DFT results

r²SCAN+rVV10 run on trimethylsilylated α-cristobalite SiO2(101) (2.4 OSiMe3/nm², 2.4 OH/nm²), F atom (bonded to Si; one of 2 alike) of intact adsorbed SiF2, coverage 0.61 per nm² (remark: one of several forms of this termination; at best metastable, as a reacted form is lower) finished: fluorine–silicon bond length = 1.62 angstrom, height above the topmost non-hydrogen atom of the adsorbate-free surface = -2.4 angstrom
HSE06 run on polar orthorhombic (Pca21) ZrO2 with Ge on 6.25% of the cation sites and Ti on 6.25% of the cation sites, stress-free, one quasi-random Zr28Ge2Ti2O64 cell, single domain, axis 1 the long one and 3 along the polarization as counted from fluorite (remark: not checked against measurements; the polar phase is strongly distorted; uncertain, as one strain is very soft) finished: piezoelectric strain coefficient d33 = -6.1 pm/V, piezoelectric strain coefficient d31 = -15.4 pm/V, piezoelectric strain coefficient d32 = 2.4 pm/V, piezoelectric strain coefficient d15 = -21.8 pm/V, piezoelectric strain coefficient d24 = 12.0 pm/V
r²SCAN on HSE06 geometries run on wurtzite aluminum nitride, yttrium-oxygen pair (Y_Al–O_N), charge 0, spin 1/2, about C1 symmetry (remark: this charge is never the stable one) finished: integrated spin density summed over all Al sites = 0.42 electrons, integrated spin density summed over all N sites = 0.28 electrons, integrated spin density summed over all O sites = 0.08 electrons, integrated spin density summed over all Y sites = 0.23 electrons
one-shot HSE06 on r²SCAN+rVV10 orbitals and geometries run on substrate-free Hf0.5Zr0.5O2 film with a thickness of 6 cation layers, cut parallel to the (001) plane of the polar Pca21 crystal, polar axis c, Hf and Zr in alternate planes, 1×2 cell, with 2 × (OH⁻ added on the positive face and H⁺ added on the negative face), doped with 2 Sm for Hf and 1 O vacancy per 53 Å² cell, dopants in the middle layers (remark: not checked against measurements; the doped film is only metastable; includes a rearrangement of a face) finished: Sm solution energy with bixbyite Sm2O3 as source and monoclinic HfO2 as sink = -0.098 eV per Sm
ωB97M-V/C-PCM//B3LYP-D4 run on low-k OSG Si-C scission by OH⁻(aq) with N(CH3)4⁺(aq) (cluster model Si(OH)2F-CH3), 3 further explicit waters, etchant at 1 mol/L, its parts already together, associative path (remark: this method missed its lab check; the change with temperature is unreliable; B3LYP-D4 and ωB97M-V disagree, so the saddle may be misplaced) finished: per-bond log10 TST rate (rate in s⁻¹) for 1 M preassociated etchant at T = 80 °C = -5.8
RPBE on r²SCAN+rVV10 geometries run on a shorted capacitor of polar (Pca21) HfO2 (001) between O-ended IrO2(100) electrodes, 8 cation planes thick, rutile IrO2 strained to fit the film, abrupt single-domain model, polarization counted from cubic fluorite, polarized from bottom to top, with one O moved from the film's outermost layer into the electrode at the top interface, one per 79 Å², neutral cell (remark: the same calculation in r2SCAN+rVV10 missed its lab check; the electrode is strained by up to 5.1%; the film became distorted at an interface) finished: ΔE for O transfer (film → electrode) = 5.50 eV
rev-vdW-DF2 run on bare SnO2(110) in the rutile structure, ordered monolayer of the alcohol C12H26O (R-OH → RO* + H*, R = dodecyl, H* on a surface anion), 4.66 molecules per nm², 2 per cell (remark: this kind of calculation missed its lab check; sensitive to the slab's thickness; protons moved, so the layer isn't quite the equation's product) finished: film thickness from the topmost atom of the uncoated substrate to the topmost atom of the monolayer, ignoring hydrogen = 12.7 angstrom
LDA on r²SCAN+rVV10 geometries run on a shorted capacitor of polar (Pca21) Hf0.5Zr0.5O2 (001) between Ta-ended TaN(111) electrodes, 8 cation planes thick, ordered alloy, rock-salt TaN strained to fit the film, abrupt single-domain model, polarization counted from cubic fluorite, with 1/2 O removed for each outermost cation at its top interface, at the top electrode (remark: the same calculation in r2SCAN+rVV10 missed its lab check; an electrode reconstructed; includes any change in the interface's bonding) finished: electron barrier change ΔΦn upon polarization switching (away from the electrode minus toward it) = 0.57 eV